Computed values

compound	symmetry	system	method	net μ_spin per cell [μB]	maximum site-projected spin moment [μB]
akimotoite (MgSiO3)	R-3	C substituting for O, 1 in 42	TASK	1.997	0.836